When [Zr(C<sub>3</sub>H<sub>7</sub>NO<sub>2</sub>)(OH)<sub>4</sub>(H<sub>2</sub>O)] dissolved in water (octahedral, singlet, ligand bound by 1 carboxyl O, protonated at amine N; ligand, in any protonation state: β-alaninate) is calculated with B3LYP-D4/C-PCM with 12 explicit outer waters, the mean length of the Zr–O bonds to the ligand's carboxyl donors is 2.179 angstrom, the d<sub>avg</sub>(Zr–OH) is 2.063 angstrom, the mean bond length ⟨Zr–O<sub>w</sub>⟩ is 2.317 angstrom, the no. of H-bonds donated to outer H₂O is 5 and the number of hydrogen bonds accepted from outer-sphere water molecules is 7.